Computed values

PET-OMat-S (machine-learned potential) predicts that a vanadium-on-titanium substitution in tetragonal Zn2Ir4TiHf (space group P4/mmm, tetragonal) (1 in 4) has a substitutional energy of 1.3 eV.